According to LAK, FeCoNi2B2 (space group Fmm2, #42) (remark: doubtful: it includes the strain energy of another functional's geometry) has a mixing energy relative to FeNiB and CoNiB in the Fmmm structure of -25.15 meV atom⁻¹.